Calculated properties

cubic NbCoRuAl (space group F-43m, No. 216) by r2SCAN → calculated energy gap 0.0 eV
monoclinic KMnCrCl5 (space group C2/c, No. 15) by HSE06 → calculated energy gap 3.1 eV
monoclinic SrAl2Si2O8 (space group P21/c, No. 14) by HSE06 → calculated energy gap 6.7 eV
monoclinic RbCaNbS4 (space group P21/m, No. 11) by HSE06 → calculated energy gap 3.0 eV
orthorhombic Nb4Zn (space group Fmmm, No. 69) by r2SCAN → calculated energy gap 0.0 eV
CaMnOsP2 (space group I-4m2) by HSE06 → calculated energy gap 0.0 eV
NiPt3 (space group I4/mmm) by HSE06 → calculated energy gap 0.0 eV
monoclinic BaMo2O2(P2O7)2 (space group P21/c, No. 14) by HSE06 → calculated energy gap 3.3 eV
SrCaMnNbO6 (space group I-4m2) by HSE06 → calculated energy gap 2.3 eV
triclinic KHg2FeCl8 (space group P-1, No. 2) by HSE06 → calculated energy gap 2.9 eV
tetragonal HfTa4Nb5 (space group P4/mmm, No. 123) by r2SCAN → calculated energy gap 0.0 eV
cubic BaSrZnGa (space group F-43m, No. 216) by r2SCAN → calculated energy gap 0.0 eV
tetragonal SrRu2P2 (space group I4/mmm, No. 139) by HSE06 → calculated energy gap 0.0 eV
monoclinic BiAsN (space group C2/m, No. 12) by HSE06 → calculated energy gap 0.3 eV
Cs2MgS2 (space group Ibam) by HSE06 → calculated energy gap 3.9 eV
cubic Cu2TiGa (space group F-43m, No. 216) by r2SCAN → calculated energy gap 0.0 eV
monoclinic Fr3(HSeO4)(SeO4) (space group Cm, No. 8) by r2SCAN → calculated energy gap 4.3 eV
rhombohedral Ba6Co2ON6 (space group R-3, No. 148) by HSE06 → calculated energy gap 0.0 eV
monoclinic TlRhF4 (space group C2/c, No. 15) by HSE06 → calculated energy gap 2.6 eV
triclinic C15H14O2S (space group P-1, No. 2) by HSE06 → calculated energy gap 2.7 eV
monoclinic Ba2CuMgFe2F14 (space group C2/c, No. 15) by HSE06 → calculated energy gap 4.6 eV
orthorhombic Ba2MgHfSe5 (space group Cmc21, No. 36) by HSE06 → calculated energy gap 1.6 eV
orthorhombic La2AgSi (space group Amm2, No. 38) by r2SCAN → calculated energy gap 0.0 eV
cubic Nb3Fe (space group Pm-3n, No. 223) by r2SCAN → calculated energy gap 0.0 eV